Calculated properties

r2SCAN+rVV10 gives monoclinic CdSnSb2 (#14) a mass density of 6.15 g/cm3, an energy relative to the most stable decomposition products of 118 meV/atom, a cohesive energy of the solid of 2.51 eV per atom and an electronic DOS g(E_F) of 0.26 per eV per atom.

r2SCAN meta-GGA gives hexagonal Sc4Co3B4 (#191) (remark: the magnetic order is undecided) a magnetic moment of 0.00 μB/atom.

HSE06 hybrid DFT predicts that In2W2O7 (C2/c) has a formation energy of -1.76 eV per atom.

r2SCAN meta-GGA predicts that rhombohedral MgGeO3 (#167) has an electronic dielectric permittivity ε_el (r2SCAN meta-GGA) of 3.50.

r2SCAN+rVV10 predicts that monoclinic Ba3IrO5 (#15) has a formation energy of -2.35 eV per atom.

r2SCAN+U predicts that AgV2O5 (P-1) has a mass density of 5.08 g/cm3 and an energy relative to the most stable decomposition products of -4 meV/atom.

r2SCAN meta-GGA gives hexagonal LuOsPd (#194) a magnetic moment of 0.00 μB/atom.

r2SCAN meta-GGA predicts that orthorhombic ZnHf2O5 (#36) has a formation energy of -3.22 eV per atom.

r2SCAN+U gives NaCoTaO4 (P1) a magnetic moment of 0.00 μB/atom.

r2SCAN meta-GGA predicts that monoclinic Mn3FeB16 (#10) has a maximum atomic magnetic moment μ_max of 0.70 μ_B, a volume magnetization μ_0M of 0.05 T, a magnitude of the spin polarisation P at the Fermi energy of 18 % and a magnetic energy difference ΔE = E_other − E_FM (lowest-energy other order) of -13 meV per magnetic atom.

r2SCAN+U gives trigonal Cu4FeAl3O8 (#164) a modulus of rigidity of 72 GPa and an elastic modulus (E) of 191 GPa.

r2SCAN meta-GGA gives WSiO4 (C2/m) a mass density of 8.14 g/cm3, an energy relative to the most stable decomposition products of 113 meV/atom and a cohesive energy of the solid of 6.45 eV per atom.